tetragonal Sc$_{2}$InAlC (P4/mmm), Zn substituting for In, 25% Zn doping by r2SCAN+rVV10 -> density of states within about 0.4 eV of the Fermi level 0.299 states/eV per atom